Simulation summary

At the r2SCAN+rVV10 level, a surface Si atom (bonded to 2 Si, and to 2 O and Ru of the adsorbate; 0.1 Å above the adsorbate-free surface's top heavy atom; one of 2 alike) beside reacted RuO4 (split into Ru (on Si), 2 × OH (with H from the slab, on Si) and 2 × O (on Si)) on H-capped Si(111) with H bonded 1:1 to the top-layer Si atoms (adsorbed at a surface density of 0.87 × 10¹⁴ per cm²) (remark: other products may be lower) shows a Si–Si bond length of 2.27 Å, a shortest surface–adsorbate Si–O distance of 1.69 Å, a largest Si(surface)–O(adsorbate) bond distance of 1.72 Å and a silicon–ruthenium bond distance to the adsorbate of 2.39 Å.
According to r2SCAN+rVV10, a surface Si atom (bonded to Si and Ge, and to 2 F of the adsorbate; 0.6 Å below the adsorbate-free surface's top heavy atom) beside reacted ClF3 (split into Cl (on Si) and 3 × F (on Si)) on (2×1)-reconstructed Si0.5Ge0.5(100) with each dimer atom capped by a single H (adsorbed at a surface density of 0.82 × 10¹⁴ per cm²) (remark: one random arrangement of the alloy; other products may be lower) has a Si–Si bond length of 2.36 Å, a r(Si-Ge) of 2.40 Å, a shortest surface–adsorbate Si–F distance of 1.61 Å and a largest Si(surface)–F(adsorbate) bond distance of 1.62 Å.
According to r2SCAN+rVV10, a surface Si atom (bonded to Si and 4 Ti, and to Hf of the adsorbate; 0.2 Å above the adsorbate-free surface's top heavy atom) beside intact adsorbed HfCp(NMe2)3 on bare C54-TiSi2(001) (coverage 0.64 per nm²) (remark: the thin slab distorts; the surface is metastable, as it has a lower form; partly dissociated, with a bond stretched by over 18%) has a Si–Si bond length of 2.60 Å, a shortest Si–Ti bond length of 2.63 Å, a maximum Si–Ti bond length of 2.83 Å and a silicon–hafnium bond distance to the adsorbate of 2.95 Å.